YCr4Al8 [I4/mmm] / DFT (r2SCAN) / Bader volume averaged over Y sites 16.1 Å^3 / Bader volume averaged over Cr sites 16.8 Å^3 / Bader volume averaged over Al sites 15.9 Å^3
La2Pt4Zn3Sn [P-4m2, tetragonal] / DFT (r2SCAN) / ε_2^inter(0.5 eV) 91 / ε_2^inter(0.75 eV) 59 / ε_2^inter(1 eV) 48 / ε_2^inter(1.25 eV) 28 / ε_2^inter(1.5 eV) 19 / ε_2^inter(2 eV) 13
K2ZnSi4O10 [P212121, orthorhombic] / DFT (r2SCAN) / ΔE_hull 0.0 meV atom⁻¹ / E_coh per atom 5.71 eV per atom / ρ_calc 2.77 g/cc
Ti3ZnIn [C2/m, monoclinic] / DFT (r2SCAN) / elastic tensor component C46 41.2 GPa
Cu2PtSi [Immm, orthorhombic] / DFT (r2SCAN) / shear modulus 43.2 GPa / Young modulus 120 GPa / Poisson ratio 0.40 / ρ_calc 11.5 g/cc / bulk modulus 192 GPa / elastic anisotropy (universal index) 9.0
TaCo9Al2 [P4/mmm, tetragonal] / DFT (r2SCAN) / Bader volume averaged over Ta sites 13.0 Å^3 / Bader volume averaged over Co sites 13.0 Å^3 / Bader volume averaged over Al sites 5.4 Å^3
RhPd2Sb4 [C2/m, monoclinic] / DFT (r2SCAN) / colour parameter L* 80 / colour parameter a* 1 / CIELAB b* 1 / chroma in the CIE L*a*b* colour space 1
Cu9Se8 [P1, triclinic] / DFT (r2SCAN) / formation enthalpy -0.18 eV per atom